1. (10-12)-oriented TiPtGa surface (No. 194): r2SCAN surface energy 1.59 J/m2